First-principles data

Crystal, Symmetry, System, Method, Result, experimental value
Cs₃HgI₅, Pbca, -, r2SCAN+rVV10, density 4.78 g/cm³; energy above competing phases -2 meV/atom; cohesive energy 2.48 eV/atom, -
BiSc₂Te, Pbcm, -, r2SCAN+rVV10, density 6.71 g/cm³; energy above competing phases -16 meV/atom; cohesive energy 4.50 eV/atom; states at Fermi level 0.49 per eV per atom, -
As₆Ca₅In₂, Pbam, -, r2SCAN+rVV10, density 4.49 g/cm³; energy above competing phases -3 meV/atom; cohesive energy 3.79 eV/atom, -
MgN₄Ta₂, Cmcm, -, DFT-r2SCAN, density 9.45 g/cm³; energy above competing phases 89 meV/atom; cohesive energy 6.46 eV/atom, -
KBaAg2Te4, I4mm, -, r2SCAN+rVV10, density 6.11 g/cm³; energy above competing phases -13 meV/atom; cohesive energy 3.30 eV/atom; states at Fermi level 0.24 per eV per atom, -
Ca₄O₁₉Ru₆, I23, non-spin-polarized, DFT-r2SCAN, density 4.88 g/cm³; cohesive energy 5.12 eV/atom; states at Fermi level 0.696 per eV per atom, -
AlNbTc, Amm2, -, DFT-r2SCAN, density 7.65 g/cm³; energy above competing phases 133 meV/atom; cohesive energy 5.76 eV/atom; states at Fermi level 0.82 per eV per atom, -
S₄Te₂Zr₃, P3m1, -, rev-vdW-DF2, density 4.87 g/cm³; energy above competing phases 29 meV/atom; states at Fermi level 0.25 per eV per atom, -
BaBiPt, P6̄m2, -, r2SCAN+rVV10, density 9.75 g/cm³; energy above competing phases 10 meV/atom; cohesive energy 4.50 eV/atom; states at Fermi level 0.65 per eV per atom, -
Co₅GaY₅, Cmcm, -, r2SCAN+rVV10, density 6.24 g/cm³; energy above competing phases 52 meV/atom; cohesive energy 4.71 eV/atom; states at Fermi level 0.60 per eV per atom, -
AuSe₃Th₄, I4/mmm, -, r2SCAN+rVV10, density 10.58 g/cm³; energy above competing phases -10 meV/atom; cohesive energy 6.18 eV/atom; states at Fermi level 0.63 per eV per atom, -
Au₂S (gold(I) sulfide), Pn3̄m, -, rev-vdW-DF2, density 9.55 g/cm³, "density 11 g/cm³ (cubic, 298 K)"